Zr<sub>2</sub>Cr<sub>4</sub>Si<sub>5</sub> in Ibam, no. 72, (121) surface by DFT-r2SCAN → E<sub>surf</sub> 2.01 J m-2
NaGaTe2 in I4/mcm, (301) surface by DFT-r2SCAN → E<sub>surf</sub> 0.25 J m-2
Co<sub>6</sub>Al<sub>19</sub> in C2/m, no. 12, (11-1) surface, NM calculation by DFT-r2SCAN → E<sub>surf</sub> 1.48 J m-2
IrTaO<sub>4</sub> in I4<sub>1</sub>md, no. 109, (301) surface by DFT-r2SCAN (remark: may be polar) → E<sub>surf</sub> 1.74 J m-2